Compound	Symmetry	Case	Theory	Remark	Result
La–K co-substituted SrZrO3 perovskite, 1 La + 1 K on Sr sites in a 8-f.u. cell	-	min-energy config. found, stress = 0, SG Pm	r2SCAN+rVV10	not checked against measurements	mean strontium–ligand distance 2.677 angstrom; shortest nearest-neighbour bond length at Sr sites 2.498 angstrom; effective coordination number (ECN) of strontium 7.9; maximum atomic displacement of Sr relative to its ideal position 0.22 angstrom; mean lanthanum–ligand distance 2.571 angstrom; shortest nearest-neighbour bond length at La sites 2.433 angstrom
α-cristobalite SiO2(101) with 4.9 single silanols per nm²	-	band of the antisymmetric Si-O stretch of O bonded to two Si (one mode per cell) at the reacting site before the step O-SiMe3* + InMe3 → O-InMe2* + SiMe4 (earlier: SiMe3(NMe2) binds at O-H and loses NMe2 as HNMe2), 1.6 nm² cell	DFT-PBEsol	such values missed their lab check in r2SCAN+rVV10	harmonic wavenumber 1055 cm^-1
gaseous Ni(HCOO)(acac)	-	acac: acetylacetonate	ωB97M-V//ωB97X-D3(BJ)	the singlet is spin-contaminated, so the true gap may be twice this; a ground state's spin is unsure	energy of the singlet state with respect to the triplet state 4.4 kJ mol⁻¹
monoclinic HfO2	P21/c	Sc on Hf's site next to interstitial H, charge 0, atom: Hf with 7 O at 2.04 to 2.24 Å, 2.7 Å from the defect	r2SCAN ΔSCF	such values missed their lab check, which had only other elements; the frozen core may make Hf's shifts 10 to 20% too large	ΔBE(Hf 4f) vs. defect-free bulk 0.24 eV; initial-state Hf 4f binding-energy shift with respect to the pristine crystal 0.23 eV; final-state term of the Hf 4f CLS (referenced to the defect-free bulk) 0.01 eV
ordered Ga0.75Al0.25P	P-43m	Rh_Ga, ordered alloy	DD-RSH-CAM	a lower state may be missing	PL FWHM (300 K, electron capture, initial charge +1) 0.29 eV
MFM capacitor at V = 0 (film: Pca21 HfO2 (001), both electrodes: Mo (110))	-	8 cation planes thick, bcc Mo strained to fit the film, abrupt single-domain model, polarization counted from cubic fluorite, with 1/2 O added for each outermost cation at its top interface, polarized away from the top interface	LDA on r2SCAN+rVV10 geometries	the same calculation in HSE06 missed its lab check	electron barrier height for polarization directed away from the interface 1.41 eV; n-type SBH (polarization into the interface) 2.00 eV; Schottky barrier for holes Φ_Bp (P away from the contact) 2.92 eV; φ_Bp at the interface where P points from the film into the electrode 2.33 eV
ligand dissociation on Al/Ru-terminated RuAl(110) (*Al(N(CH3)2)(Cp) → *Al(Cp) + *N(CH3)2)	-	-	r2SCAN+rVV10//rev-vdW-DF2	the same calculation in rev-vdW-DF2 missed its lab check; an adsorbate's ring lies on the surface, and has nearly left its metal; the saddle has no imaginary mode on a rigid slab; a much lower path may exist; the slab's lower magnetic state isn't used	E_TS − E_IS, with the adsorbed reactant as initial state 1.05 eV
rutile GeO2	P42/mnm	W_Ge, defect charge +1, spin moment 1 μ_B, 1×10²⁰ defects per cm³, phonon-electron scattering not included	HSE06 (partly with r2SCAN force constants) + T-matrix and Boltzmann transport	the same calculation in r2SCAN missed its lab check on dopants that give free carriers; the defect's scattering is probably a little low; leaves out scattering by the defect's spin or reorientation	average phonon-defect scattering rate at 1.5 THz due to force-constant changes only 0.13 ns⁻¹; average phonon-defect scattering rate at 2 THz due to force-constant changes only 0.35 ns⁻¹; average phonon-defect scattering rate at 3 THz due to force-constant changes only 1.7 ns⁻¹; average phonon-defect scattering rate at 4 THz due to force-constant changes only 12 ns⁻¹; average phonon-defect scattering rate at 6 THz due to force-constant changes only 29 ns⁻¹; average phonon-defect scattering rate at 8 THz due to force-constant changes only 23 ns⁻¹
isolated slab with 6 metal-atom layers built from bulk ferroelectric Pca21 Hf0.5Zr0.5O2 in the (010) orientation	-	polar axis c, Hf and Zr in alternate planes, 2×1 cell, bare, doped with 1 La for Hf and 1 interstitial H per 53 Å² cell, dopants in the second cation layer	r2SCAN+rVV10	not checked against measurements	mean bond-vector displacement upon doping in cation plane 1 from the face nearest the dopants 0.18 angstrom; mean bond-vector displacement upon doping in cation plane 2 from the face nearest the dopants 0.19 angstrom; mean bond-vector displacement upon doping in cation plane 3 from the face nearest the dopants 0.09 angstrom; mean bond-vector displacement upon doping in cation plane 4 from the face nearest the dopants 0.03 angstrom; mean bond-vector displacement upon doping in cation plane 5 from the face nearest the dopants 0.01 angstrom; mean bond-vector displacement upon doping in cation plane 6 from the face nearest the dopants 0.01 angstrom
the aqueous cleavage of the Si-Si bond of Si(SiH3)(OH)2-SiH3 (a cluster model of silicon) by OH⁻	-	4 further explicit waters, etchant at 1 mol/L, associative path	ωB97M-V/C-PCM//B3LYP-D4	this method missed its lab check; in ωB97M-V/SMD it lies below a neighboring minimum, so is no barrier from that side	relative Gibbs energy of TS2 (Si-Si cleavage, 25 °C, separated reactants = 0) 7.0 kJ mol⁻¹
ordered In0.25Al0.75P	P-43m	Pt_In, ordered alloy, under the most favorable growth conditions for the defect, Δμ_Pt = -1.34 eV and Δμ_In = -0.24 eV relative to the elemental phases	r2SCAN with HSE06 band edges	not checked against measurements	charge-state +2 formation energy (E_F at the VB maximum) 2.01 eV; charge-state +1 formation energy (E_F at the VB maximum) 2.21 eV; charge-state 0 formation energy (E_F at the VB maximum) 2.87 eV; charge-state -1 formation energy (E_F at the VB maximum) 4.28 eV; charge-state -2 formation energy (E_F at the VB maximum) 6.22 eV; formation energy (E_F = E_g/2) 2.87 eV
Al3Hf	I4/mmm	freestanding 1.41-nm-thick (112)-oriented thin film, D0₂₂ (tI8) phase, 6-atomic-layer film, temperature 300 K, current flowing along [1-10]	PBEsol + non-self-consistent spin-orbit coupling on rescaled r2SCAN geometries	not checked against measurements	G_ball/W (ΔE_F = -0.2 eV) 5.33 G₀/nm; G_ball/W (ΔE_F = -0.1 eV) 5.64 G₀/nm; G_ball/W (ΔE_F = +0.1 eV) 6.01 G₀/nm; G_ball/W (ΔE_F = +0.2 eV) 5.65 G₀/nm
gas-phase reaction MoO2Br2 + SiF(OSiH3)3 → MoO(OSi(OSiH3)3)Br2F	-	second reactant: a molecular model of a fluoride; surface modeled: silica	r2SCAN-D4//ωB97X-D3(BJ)	not checked against measurements	ΔH_rxn at 298 K -13.9 kJ mol⁻¹
the reaction Ti(N(CH3)2)2Cl2* → Ti(N(CH3)2)Cl2* + N(CH3)2* on Si-terminated C54-TiSi2(111) precovered with 5.1 I per nm²	-	1.36 nm² cell	harmonic transition-state theory on rev-vdW-DF2	this method missed its lab check on clean surfaces' barriers; the surface itself rearranges; any barrier to entering the layer is left out; only an estimate, as no saddle converged; may be too fast, as any rise to the separated fragments isn't counted	log10(reaction probability per collision from the gas) at 300 °C, site blocking by the layer ignored -9.5
elementary step CH2* + * → CH* + H* on Ir(100)	-	-	harmonic transition-state theory on r2SCAN+rVV10//rev-vdW-DF2	the same calculation in rev-vdW-DF2 missed its lab check on barriers	log10(k_1/s⁻¹), forward step, T = 200 °C 12.6; log10(k_1/s⁻¹), forward step, T = 300 °C 12.8; log10(k_1/s⁻¹), forward step, T = 400 °C 12.9; log10 of the reverse rate coefficient in s⁻¹ per surface site at 300 °C, for unit coverages of the reacting species 3.3
ordered Ga0.875Al0.125As	F-43m	Cr_Al, ordered alloy	DD-RSH-CAM	this charge state isn't settled	shortest Cr–As bond length, q = +1 2.47 angstrom; distance of the Cr atom from the lattice site, charge +1 0.11 angstrom; shortest Cr–As bond length, q = 0 2.47 angstrom; distance of the Cr atom from the lattice site, charge 0 0.05 angstrom; shortest Cr–As bond length, q = -1 2.50 angstrom; distance of the Cr atom from the lattice site, charge -1 0.05 angstrom
InAl3As4	P-43m	Sn on As's site, an ordered alloy	DD-RSH-CAM	this method missed its lab check on levels	PL FWHM (300 K, electron capture, initial charge 0) 0.30 eV
an NbOI2-type monolayer of TiOI2	-	uniform polarization reversal at fixed lattice	DFT (r2SCAN)	not checked against measurements	ΔE_sw 134.07 meV per 8-atom cell
4H-SiC	P63mc	Ca_Si, 4H structure, k site of the Si sublattice, defect charge -2	PBEsol (partly with r2SCAN force constants) + T-matrix	not checked against measurements; the defect's scattering is probably a little low; a charged defect's resonance can depend on the cell's size; from a small supercell, whose images affect the defect strongly	frequency of the lowest phonon-scattering resonance, sharp or broad, determined from scattering phase shifts 4.7 THz
gaseous CrMe	-	name: methylchromium	binary-encounter-Bethe (BEB) theory on G0W0 levels//ωB97X-D3(BJ)	not checked against measurements	Maxwellian-averaged ionization rate coefficient at an electron temperature of 2 eV 7.5e-16 m³/s; Maxwellian-averaged ionization rate coefficient at an electron temperature of 3 eV 4.1e-15 m³/s; Maxwellian-averaged ionization rate coefficient at an electron temperature of 5 eV 1.9e-14 m³/s; Maxwellian-averaged ionization rate coefficient at an electron temperature of 10 eV 7.7e-14 m³/s
low-density amorphous InGaZnO4 (5.53 g/cm³)	-	O atom (of a hydroxyl; neighbours Ga at 1.95 Å (which has 4 O), Zn at 1.98 Å (4 O); H at 1.002 Å; 1.0 Å from the defect) at interstitial H (charge +1; as a hydroxyl; nearest metals Ga at 2.3 Å, Zn at 2.3 Å, Zn at 2.7 Å, Ga at 2.8 Å and In at 3.0 Å)	r2SCAN ΔSCF	a learned potential made the glass; without the cell's charged background, about 0.2 eV higher per unit of positive charge	O 1s core-level binding energy shift relative to the O average in the defect-free film 1.26 eV
GaAs	F-43m	O on As's site at the Ga core of the perfect 60° dislocation, Burgers vector 1/2⟨110⟩, line along ⟨110⟩, glide plane (111), core structure: glide set, with a 5/7 ring and a single period, one defect per 16.0 Å of line	HSE06 on r2SCAN geometries	not checked against measurements	most stable charge state at the dislocation core with the Fermi level at mid-gap -1 e; stable q (bulk site, E_F − E_V = E_g/2) 1 e; (+1/-1) transition level above the bulk valence band maximum for the defect in bulk material 0.97 eV
amorphous In-Zn oxide (In:Zn = 1:2)	-	Zn atom (bonded to 4 O; 3.88 Å from the defect) at an O vacancy (charge 0; the missing O was bonded to 2 In and 2 Zn; nearest metals Zn at 2.1 Å, Zn at 2.2 Å, In at 2.3 Å, In at 2.6 Å and Zn at 3.3 Å)	DFT (r2SCAN)	not checked against measurements; a learned potential made the glass; with the core hole its sign may differ	initial-state Zn 1s binding energy relative to the average for zinc in the defect-free film -0.21 eV; initial-state contribution to the Zn 1s binding energy shift, referenced to the same atom with no defect present 0.09 eV
breaking of the Al-As bond in a cluster model of AlAs, AlCl2(H2O)-AsH2, on reaction with HBr in the aqueous phase	-	3 extra explicit H2O, [preassociated etchant] = 1 M, direct route, no adduct	ωB97M-V/SMD//B3LYP-D4	this method missed its lab check; includes the metal's uptake of water; the metal may hold too few waters	electronic energy of the reactant complex relative to the isolated reactants -50.6 kJ mol⁻¹; hydrogen-transfer TS1 electronic energy relative to separated reactants -19.2 kJ mol⁻¹; electronic energy of the intermediate relative to the separated reactants (with the bond whole and no new group other than water on the metal) -137.4 kJ/mol; electronic energy of the second transition state relative to the separated reactants (Al-Br forms and Al-As breaks) -93.8 kJ/mol; ΔE_elec of the product complex vs. separated reactants -131.4 kJ mol⁻¹